Simulation summary

cubic AlAu3 [Pm-3m, cubic] by DFT (r2SCAN) -> elastic shear modulus 24 GPa, elastic modulus (E) 68 GPa
SrIr3Sn4 [P4/mmm] by DFT (r2SCAN) -> elastic shear modulus 30 GPa, elastic modulus (E) 84 GPa
orthorhombic RuSm [Pnma, orthorhombic] by DFT-PBE -> elastic shear modulus 26.7 GPa, elastic modulus (E) 72 GPa
orthorhombic ThInBaCsTe5 [Cmc2_1, orthorhombic] by r²SCAN+rVV10 -> elastic shear modulus 11 GPa, elastic modulus (E) 27.8 GPa